According to r2SCAN meta-GGA, an O atom (bonded to 1 In and 2 Ga at 1.83 to 2.16 Å) in amorphous indium-gallium oxide (1:5 In:Ga) (defect-free, quenched sample 4) (remark: such values missed their lab check; a learned potential made the glass; the sign means little, as η is near 1) has a quadrupole coupling C_Q of ¹⁷O of 3.52 MHz and a field-gradient asymmetry η of 0.98. According to ωB97X-D3(BJ), vapor-phase N2H4 addition to MoOCl3 producing Mo(NH2NH)(OH)Cl3 has an activation entropy at 298 K and 1 bar (from separated reactants, doublet path) of -193.5 J/(mol K) and a zero-point contribution to the activation enthalpy (from separated reactants, doublet path) of -2.9 kJ/mol. At the HSE06 (partly with r2SCAN force constants) + T-matrix and Boltzmann transport level, substitutional N on the Te site in ZnTe (F-43m) (charge -1, no free-carrier scattering, 1e20 defects/cm³) (remark: the same calculation in r2SCAN missed its lab check on dopants that give free carriers) shows a mean phonon-defect scattering rate from the mass change alone (0.5 THz) of 0.067 ns⁻¹, a mean phonon-defect scattering rate from the mass change alone (1 THz) of 1.2 ns⁻¹, a mean phonon-defect scattering rate from the mass change alone (1.5 THz) of 8.3 ns⁻¹ and a mean phonon-defect scattering rate from the mass change alone (2 THz) of 32 ns⁻¹. At the LAK on r2SCAN geometries level, an O atom (bonded to 4 Zn; to 5 Zn without the defect; 2.54 Å from the defect) at an O vacancy (charge +2; the missing O was bonded to 1 Ga and 2 Zn; nearest metals Ga at 2.4 Å, Zn at 2.7 Å, Zn at 2.7 Å, Zn at 2.7 Å and Zn at 2.8 Å) in amorphous gallium-zinc oxide (1:5 Ga:Zn) (remark: such values missed their lab check; a learned potential made the glass) shows a quadrupole coupling C_Q of ¹⁷O of -2.16 MHz. According to ωB97M-V/C-PCM//B3LYP-D4, the aqueous cleavage of the Si-O bond of Si(C(CH3)3)(CH3)2-OSiH3 (a cluster model of a silylated oxide or low-k film) by HF2⁻ (3 further explicit waters, etchant at 1 mol/L, an alternative to the lowest path found, associative path) (remark: this method missed its lab check) has a Gibbs energy barrier at 25 °C (largest rise from the reactants or any minimum reached first) of 107.3 kJ/mol. At the RPBE//rev-vdW-DF2 level, Co(CO)* on Al/Co-terminated CoAl(110) precovered with 6.6 CO/nm² (0.91 nm² cell) (remark: the same calculation in rev-vdW-DF2 missed its lab check on clean surfaces) shows a formation energy (against Co(s), CH4(g), H2O(g) and H2(g)) of 2.78 eV and a change in adsorption energy from the clean surface (positive if weaker) of 0.66 eV. According to transition-state theory on r2SCAN+rVV10, the reaction La-O + H2 → La-H + H-O of one molecule with one La-O bond in amorphous La2O3 (at one 2.41 Å bond picked as typical, with the attacked La bonded to 7 O, and the leaving O to 3 La at angles of 104° and 122° to the bond) (remark: not checked against measurements; a learned potential made the glass; other bonds change too; may be several orders of magnitude too high; the search is unsure in glasses with a metal; the attacked bond doesn't fully break; includes a lasting rearrangement of the glass; the product is barely a minimum; no tunnelling or back reaction) has a log10 of the rate per bond in s⁻¹ (in equilibrium with the gas at 1 bar, 25 °C) of -10.4. According to RPBE//r2SCAN+rVV10, the reaction AlCH3(g) + H* → AlH(CH3)* (insertion in a surface bond) at a surface Si atom on H-covered 3C-SiC(001)-2×1 (1.52 nm² cell) (remark: not checked against measurements) has an activation barrier (from the adsorbed state) of 0.70 eV, a transition-state energy (relative to the separated reactants) of 0.72 eV and a reverse barrier of 1.85 eV.